DFT-PBE run on wurtzite AlN in P63mc, +2.4% uniaxial strain along [11-20] finished: lattice constant a = 3.131 Å, cell length c = 4.992 Å, mass per unit volume = 3.164 g/cm^3, average nearest-neighbour interatomic distance = 1.905 Å, minimum first-shell distance around N = 1.905 Å, largest N–ligand distance in the first coordination shell = 1.916 Å [experiment: unstrained AlN (P63mc): density 3.25 g/cm³ (ceramic); unstrained AlN (cph, P63mc): a = 3.11, c = 4.965 Å]
DFT-PBE run on Mn2SbP4 in Pnma, no. 62 finished: lattice constant a = 15.21 Å, unit-cell parameter b = 3.455 Å, cell length c = 7.984 Å
DFT-PBEsol run on Zn2SnGeO6 in R3, no. 146, uniaxially strained by -1.5% along [0001] finished: lattice constant a = 5.180 Å, cell length c = 13.38 Å, mass per unit volume = 6.699 g/cm^3, average nearest-neighbour interatomic distance = 1.940 Å, minimum first-shell distance around Ge = 1.890 Å, largest Ge–ligand distance in the first coordination shell = 1.944 Å
PBE+U run on rubidium magnesium nickel fluoride (Rb4Mg3NiF12) in Cmmm, no. 65 finished: lattice constant a = 8.247 Å, unit-cell parameter b = 16.49 Å, cell length c = 4.127 Å
DFT-PBE run on rhombohedral perovskite LaGaO3, biaxial ε∥ = +1.2%, (0001) plane finished: lattice constant a = 5.667 Å, cell length c = 13.36 Å, mass per unit volume = 6.879 g/cm^3, average nearest-neighbour interatomic distance = 2.101 Å, minimum first-shell distance around O = 2.022 Å, largest O–ligand distance in the first coordination shell = 2.022 Å [experiment: unstrained LaGaO3 (high-temperature, LaAlO3 type, R-3c): a = 5.579, c = 13.54 Å (high-temperature phase, hexagonal axes); unstrained LaGaO3 (perovskite, Pnma): density 7.208 g/cm³ (from unit-cell volume)]
DFT-PBE run on CoNiSi2 in Pmn21, -2% biaxial strain in the (100) plane finished: lattice constant a = 3.274 Å, unit-cell parameter b = 5.117 Å, cell length c = 5.685 Å, mass per unit volume = 6.060 g/cm^3, average nearest-neighbour interatomic distance = 2.272 Å, minimum first-shell distance around Co = 2.286 Å
DFT-PBEsol run on ZrCuPb2 in P4/nmm, +2.4% biaxial strain in the (001) plane finished: lattice constant a = 4.414 Å, cell length c = 8.884 Å, mass per unit volume = 10.92 g/cm^3, average nearest-neighbour interatomic distance = 2.884 Å, minimum first-shell distance around Zr = 2.978 Å, largest Zr–ligand distance in the first coordination shell = 3.292 Å
DFT-PBE run on Cr-Fe-Cu-Ga compound CrFeCuGa in P4mm, no. 99, 4 GPa finished: lattice constant a = 2.892 Å, cell length c = 6.074 Å, mass per unit volume = 7.880 g/cm^3, average nearest-neighbour interatomic distance = 2.508 Å, minimum first-shell distance around Ga = 2.488 Å, largest Ga–ligand distance in the first coordination shell = 2.892 Å
DFT-PBE run on ordered Sn0.25Si0.75 in P3m1, no. 156, biaxial ε∥ = -0.8%, (0001) plane finished: lattice constant a = 4.023 Å, cell length c = 6.748 Å, mass per unit volume = 3.564 g/cm^3, average nearest-neighbour interatomic distance = 2.429 Å, minimum first-shell distance around Si = 2.372 Å, largest Si–ligand distance in the first coordination shell = 2.625 Å
DFT-PBE run on yttrium scandium nitride (YSc2N3) in P-3m1, no. 164, biaxial ε∥ = -0.8%, (0001) plane finished: lattice constant a = 3.264 Å, cell length c = 8.082 Å, mass per unit volume = 4.918 g/cm^3, average nearest-neighbour interatomic distance = 2.301 Å, minimum first-shell distance around N = 2.284 Å, largest N–ligand distance in the first coordination shell = 2.380 Å
DFT-PBEsol run on PdP2 in C2/c, +1% biaxial strain in the (001) plane finished: lattice constant a = 6.846 Å, unit-cell parameter b = 5.904 Å, cell length c = 5.833 Å, mass per unit volume = 5.627 g/cm^3, average nearest-neighbour interatomic distance = 2.256 Å, minimum first-shell distance around Pd = 2.334 Å [experiment: unstrained PdP2 (monoclinic, C2/c): density 5.631 g/cm³ (single crystal, X-ray density, single-crystal X-ray diffraction)]
DFT-PBEsol run on TiSi2O6 in C222, no. 21, 2 GPa finished: lattice constant a = 5.125 Å, unit-cell parameter b = 9.357 Å, cell length c = 5.803 Å, mass per unit volume = 2.387 g/cm^3, average nearest-neighbour interatomic distance = 1.637 Å
DFT-PBEsol run on YInGa4Al2N8 in Pm, no. 6 finished: lattice constant a = 5.700 Å, unit-cell parameter b = 3.267 Å, cell length c = 10.62 Å, mass per unit volume = 5.447 g/cm^3, average nearest-neighbour interatomic distance = 1.944 Å, lattice angle β of the conventional cell = 90.24 degrees
DFT-PBEsol run on Ni-Pt-Cd-Al compound NiPtCd2Al8 in P2/m, no. 10, biaxial ε∥ = +1.5%, (001) plane finished: lattice constant a = 7.416 Å, unit-cell parameter b = 4.244 Å, cell length c = 7.426 Å, mass per unit volume = 5.243 g/cm^3, average nearest-neighbour interatomic distance = 2.480 Å, minimum first-shell distance around Pt = 2.461 Å
DFT (LDA) run on Hf4Nb in P-3m1, at 0.5 GPa finished: lattice constant a = 3.131 Å, cell length c = 23.79 Å, mass per unit volume = 13.27 g/cm^3, average nearest-neighbour interatomic distance = 2.948 Å
DFT-r2SCAN run on Au4NCl in I-4m2, no. 119 finished: lattice constant a = 7.088 Å, cell length c = 4.438 Å, mass per unit volume = 12.47 g/cm^3, average nearest-neighbour interatomic distance = 2.211 Å, minimum first-shell distance around Cl = 2.766 Å, largest Cl–ligand distance in the first coordination shell = 2.766 Å